Calculated properties

According to DFT (r2SCAN), LaCuO3 in Pnma has a logarithmic derivative of the magnetic moment with respect to volume of 0.78 and a bulk modulus (K) of 165 GPa.
According to DFT (r2SCAN), CaMn6GaGe5 in P-6m2 has a logarithmic derivative of the magnetic moment with respect to volume of 1.34 and a bulk modulus (K) of 61.2 GPa.
According to DFT (r2SCAN), Co3Al in Cmcm has a logarithmic derivative of the magnetic moment with respect to volume of 0.74 and a bulk modulus (K) of 174 GPa.
According to DFT (r2SCAN), Ba4GeP in P4/mmm has a logarithmic derivative of the magnetic moment with respect to volume of 0.21 and a bulk modulus (K) of 27.0 GPa.